Computed values

Crystal, Case, Method, Remark, Zirconium-91 principal hyperfine coupling (smallest in magnitude) [MHz], Intermediate-magnitude principal value of the ⁹¹Zr hyperfine tensor [MHz], Largest-magnitude principal value of the ⁹¹Zr hyperfine tensor [MHz]
monoclinic zirconia, "Si at the Zr position next to Hf at the Zr position, charge -1, spin 1/2, about C1 symmetry, nucleus: Zr with 7 O at 2.03 to 2.31 Å, 2.93 Å from the atom with the most spin", HSE06, the isotropic part is numerically unsure by about 3 MHz; the isotropic part lacks core polarization, -4.48, -4.94, -6.60